First-principles data

At the r2SCAN level, the (210) face of vanadium rhodium arsenide VRhAs (space group Pnma, No. 62) (top layer As, then V) shows a work function Φ of 4.5 eV.
At the r²SCAN+rVV10 level, the (101̄1) CuGeAsTe surface (space group R3m, No. 160) (top layer a half-occupied layer of Cu, then Te) shows a work function Φ of 5.2 eV.
According to r2SCAN, the (001) face of barium germanide BaGe (space group Cmcm, No. 63) (top layer BaGe, then BaGe) has a work function Φ of 2.4 eV.
At the r2SCAN level, the (40-1) surface of NiCr2Se4 (space group C2/m) (ending in half a plane of Ni over Se) shows a work function Φ of 5.1 eV.
According to r2SCAN, the (001) surface of Ti2MoSn (space group P4/mmm) (ending in Ti over Mo) has a work function Φ of 3.5 eV.
At the r2SCAN level, the (110) face of Ca-Mg-Ni compound CaMgNi₄ (space group F4̄3m, No. 216) (top layer 2 Ni, then CaMgNi₂) shows a work function Φ of 3.9 eV.
According to r2SCAN, the (100) Ti₅Si₂P₂ surface (space group Cmce, No. 64) (top layer P, then 2 Ti) has a work function Φ of 4.6 eV.
According to r2SCAN, the (101) surface of BaNiSn3 (space group I4mm) (ending in Ba over Sn and Sn) has a work function Φ of 1.9 eV.
According to r2SCAN, the (10-10) surface of BaAu5 (space group P6/mmm) (ending in BaAu over Au) has a work function Φ of 3.1 eV.
According to r²SCAN+rVV10, the (010) face of K-Sn-Bi compound K₂SnBi (space group Pbcm, No. 57) (top layer K, then Bi) has a work function Φ of 1.7 eV.
According to r2SCAN, the (0001) zeta-Sn₃Cu₁₀ surface (space group P6₃/m, No. 176) (top layer 4 Cu, then Cu) has a work function Φ of 4.7 eV.
According to r2SCAN, the (0001) face of Y-Pt-Sn compound YPt₂Sn (space group P6₃/mmc, No. 194) (top layer Y, then Pt) has a work function Φ of 2.3 eV.